* zinc-blende Ge0.5Si0.5, silver atom occupying a germanium lattice site, ordered approximant, net defect charge -1 e: HSE06 (remark: rough, as its electronic state depends on the k-points; the force constants are rough) on-site force constant of Ag along the softest direction 5.7 eV/Å², Ag self-force constant in the principal direction of intermediate stiffness 10.2 eV/Å², on-site spring constant k_max of silver in the direction of greatest stiffness 10.4 eV/Å²